Simulation summary

monoclinic Cd₂SrK₂S₄ [C2/m], in the unit cell of K₂SrZn₂S₄ by MACE-MPA-0 (machine-learned potential) -> lowest optical phonon at the zone centre (negative if imaginary) 47.84 cm⁻¹
TaCu2Zn3 [P4/mmm] by PBEsol -> resistivity at 300 K 12 μΩ cm
tetragonal CoIr₅ [P4/mmm] by optPBE-vdW -> magnetic moment 0.2 μB/atom
Ge3Sn6C [R3m] by LDA -> density of states within about 0.2 eV of the Fermi level 0.128 states/eV per atom